Calculated properties

- MgInSnBi, (110)-cut slab, thickness ≈ 7 Å, indices referred to the ordered cell, Tl substituted for the outermost In: DFT-HSE06 theoretical energy band gap 0.00 eV
- K4CdBi2 in R-3m, #166, (11-20) facet, 15.2 Å thick: DFT-r2SCAN theoretical direct band gap 0.491 eV
- L12 Mn3Sb in Pm-3m, (111) surface, 8.7 Å film: rev-vdW-DF2 work function φ 4.38 eV
- potassium uranate (K2UO4) in I4/mmm, #139, (001) facet, 13.2 Å thick: DFT-HSE06 ionization potential 4.79 eV
- ilmenite-type ZnSiO3 in R-3, Au substituting for Zn, 1 in 8: PBEsol+SOC net spin magnetization integrated over the cell 0.958 μ_B, highest spin moment of any atom 0.482 μ_B, largest magnitude of the atomic orbital moment μ_L 0.214 μ_B
- Ba8Bi5Te in I-4, #82, neutral C in an interstitial position (C_i), relative to the pure elements, supercell of 28 atoms: SG4 (remark: doubtful: it includes the strain energy of another functional's geometry) formation enthalpy 3.25 eV
- W3Si4 in I4/mmm, #139, (100) facet, 4.8 Å thick: BLYP density of states within about 0.2 eV of the Fermi energy 0.662 states/eV per atom
- CuSbTe in Pnma: DFT (LDA) (remark: doubtful: it includes the strain energy of another functional's geometry) formation energy from the elements 0.01 eV per atom